Simulation summary

Rb2CuAuH6 in I4/mmm
functional: r2SCAN
electron density of states mass: 4.2 m_e
effective density of conduction states at 300 K: 2.1e+20 per cm³
distance to the next conduction band: 0.94 eV
hole mass: 0.47 m_e
hole density of states mass: 1.5 m_e
effective density of valence states at 300 K: 4.7e+19 per cm³

Sr2Fe2OS2F2 in I4/mmm
functional: r2SCAN
mean Bader charge (Sr): 1.64 e
mean Bader charge (Fe): 1.19 e
mean Bader charge (O): -1.35 e
mean Bader charge (S): -1.30 e
mean Bader charge (F): -0.86 e

CaAg2Al2 in P4/nmm
functional: r2SCAN
formation energy: -0.2 eV/atom

Ba2MgAu in P4/mmm
functional: r2SCAN
wavelength (dip in reflectance): 650 nm
reflectance (dip in reflectance): 41 %

ThIrGa in P-62m
functional: r2SCAN
volume: 21 Å³/atom

Ir2PdAl8 in Immm
functional: r2SCAN
nearest neighbours (Ir–Al): 2.59 Å
nearest neighbours (Pd–Al): 2.67 Å

CaSc5Bi6 in C2/m
functional: r2SCAN+rVV10
states at the Fermi level per eV per atom of its element (Ca 3d): 0.11
states at the Fermi level per eV per atom of its element (Sc 3d): 0.16
states at the Fermi level per eV per atom of its element (Bi 6s): 0.002
states at the Fermi level per eV per atom of its element (Bi 6p): 0.22

Zr8Ge2C3N3 in P-3m1
functional: r2SCAN
reflectance (450 nm): 48 %
reflectance (550 nm): 58 %
reflectance (633 nm): 59 %
reflectance (650 nm): 59 %

Tl3La(BO3)4 in R32
functional: HSE06
calculated band gap: 3.1 eV

LaPd6Au5 in Immm
functional: r2SCAN
field gradient Vzz (La): 7.53 ×10²¹ V/m²
field gradient's asymmetry (La): 0.51
quadrupole coupling size (La): 37.5 MHz
highest NQR line (La): 7.82 MHz

SrAu3Al3 in Pmmn
functional: r2SCAN
states at the Fermi level: 0.28 per eV per atom

ScZr2Al in Cmcm
functional: r2SCAN
mean interband ε2 from 800 to 2500 nm: 39

Sc2Pt9Ag in P4/mmm
functional: r2SCAN
plasma frequency: 4.81 eV
rms Fermi velocity: 4.00 ×10⁵ m/s
resistivity times mean free path: 9.59 ×10⁻¹⁶ Ω m²
lowest plasma frequency: 3.76 eV
highest plasma frequency: 5.26 eV
resistivity times mean free path along best axis: 8.36 ×10⁻¹⁶ Ω m²

Pt3Zn7 in C2/m
functional: r2SCAN
permittivity at 633 nm (ε1): -11
permittivity at 633 nm (ε2): 10

C12H6N4O2S in P-1
functional: r2SCAN
r2SCAN gap without the coupling: 1.62 eV

monoclinic TaS3 in P21/m
functional: r2SCAN+rVV10
reflectance (450 nm): 34 %
reflectance (550 nm): 34 %
reflectance (633 nm): 30 %
reflectance (650 nm): 29 %

Ba2CaCuFe2F14 in C2/c
functional: r2SCAN+U
other spins edge below the valence band top: 0.58 eV
other spins edge above the conduction band bottom: 0.05 eV

CaPd4As3 in P4/mmm
functional: r2SCAN
absorption of a small sphere in water (400 to 700 nm): 21 μm²/μm³
absorption of a small sphere in water (700 to 1350 nm): 9.1 μm²/μm³

Sr2Zn2Al in C2/m
functional: r2SCAN
magnetisation: 0.019 T
spin polarisation at Fermi level: 3 %

ordered W0.875Mo0.125Se2 in P-6m2
functional: GW (G₀W₀@r2SCAN)
calculated band gap: 1.4 eV

Ca3Y4S8 in C2/m
functional: r2SCAN
mean Bader charge (Ca): 1.47 e
mean Bader charge (Y): 1.91 e
mean Bader charge (S): -1.51 e

SrHAsO4·H2O in Pbca
functional: r2SCAN
energy above hull: 0.0 meV/atom
cohesive energy: 4.32 eV/atom
density: 3.64 g/cm³
lab value: SrHAsO4(H2O) (phase not stated): density = 3.606 g/cm³ (288 K)

ZrGa2Al in P4/mmm
functional: r2SCAN
wavelength (dip in reflectance): 540 nm
reflectance (dip in reflectance): 49 %

Ru2AuAl3 in Cmmm
functional: r2SCAN
nearest neighbours (Ru–Al): 2.57 Å
nearest neighbours (Au–Al): 2.62 Å